Calculated properties

r2SCAN meta-GGA predicts that Mg2Zn (P6222) has a smallest zinc–zinc separation d_min of 2.69 Å and a minimum Mg–Zn interatomic distance of 2.80 Å. r²SCAN+rVV10 predicts that Tl2PbAuBr6 (P-1) has a minimum Au–Br interatomic distance of 2.52 Å, a minimum Pb–Br interatomic distance of 2.94 Å and a minimum Tl–Br interatomic distance of 3.20 Å. r2SCAN meta-GGA gives the barium cerium thorium oxide Ba2CeThO6 (P2_1/c) a minimum Ce–O interatomic distance of 2.26 Å, a minimum Th–O interatomic distance of 2.31 Å and a minimum Ba–O interatomic distance of 2.68 Å. r2SCAN meta-GGA gives Sr3BiGaO6 (P21/c) a minimum Ga–O interatomic distance of 1.90 Å, a minimum Bi–O interatomic distance of 2.08 Å and a minimum Sr–O interatomic distance of 2.37 Å. r2SCAN meta-GGA predicts that Cu2AsS4 (I-42m) has a minimum As–S interatomic distance of 2.21 Å and a minimum Cu–S interatomic distance of 2.26 Å. r2SCAN meta-GGA predicts that the V-Rh-Pd compound V2RhPd5 (Pbam) has a minimum V–Rh interatomic distance of 2.64 Å, a minimum V–Pd interatomic distance of 2.68 Å and a smallest palladium–palladium separation d_min of 2.71 Å. r2SCAN meta-GGA predicts that the Ta-Mo-Mn compound Ta4MoMn (P4/mmm) has a minimum Ta–Mn interatomic distance of 2.68 Å and a minimum Ta–Mo interatomic distance of 2.75 Å. r2SCAN meta-GGA predicts that the barium rhodium antimonide Ba4RhSb (C2/c) has a minimum Ba–Rh interatomic distance of 3.15 Å and a minimum Ba–Sb interatomic distance of 3.52 Å. r2SCAN meta-GGA predicts that the La-Ag-Al compound La12AgAl3 (P4/mmm) has a minimum La–Al interatomic distance of 3.47 Å, a smallest lanthanum–lanthanum separation d_min of 3.48 Å and a minimum La–Ag interatomic distance of 3.53 Å. r²SCAN+rVV10 predicts that KPbPmBr6 (P-31c) has a minimum Pm–Br interatomic distance of 2.87 Å, a minimum Pb–Br interatomic distance of 3.02 Å and a minimum K–Br interatomic distance of 3.24 Å. r2SCAN meta-GGA predicts that the calcium rhodium gallium silicide CaRh3GaSi (P-6m2) has a minimum Rh–Si interatomic distance of 2.41 Å, a minimum Rh–Ga interatomic distance of 2.46 Å and a minimum Ca–Si interatomic distance of 3.26 Å. r2SCAN meta-GGA predicts that the Pd-Cu-Au compound PdCu2Au (I4/mmm) has a minimum Cu–Au interatomic distance of 2.64 Å and a minimum Pd–Cu interatomic distance of 2.64 Å. r2SCAN meta-GGA gives the sodium lithium barium nitride Na11Li5Ba14N6 (F-43m) a minimum Ba–N interatomic distance of 2.46 Å, a minimum Li–N interatomic distance of 2.61 Å, a smallest lithium–lithium separation d_min of 3.41 Å, a minimum Na–Li interatomic distance of 3.53 Å, a smallest sodium–sodium separation d_min of 3.79 Å and a minimum Na–Ba interatomic distance of 3.86 Å. r2SCAN meta-GGA predicts that V3MoS6 (P6322) has a minimum V–S interatomic distance of 2.36 Å and a minimum Mo–S interatomic distance of 2.42 Å. r²SCAN+rVV10 predicts that C15H10N2OS (P-1) has a minimum C–H interatomic distance of 1.08 Å, a minimum C–N interatomic distance of 1.16 Å, a minimum C–O interatomic distance of 1.36 Å, a smallest carbon–carbon separation d_min of 1.38 Å and a minimum C–S interatomic distance of 1.75 Å. r2SCAN meta-GGA gives the cesium rubidium mercury fluoride CsRbHg2F8 (I-4) a minimum Hg–F interatomic distance of 2.05 Å, a minimum Rb–F interatomic distance of 2.85 Å and a minimum Cs–F interatomic distance of 2.99 Å.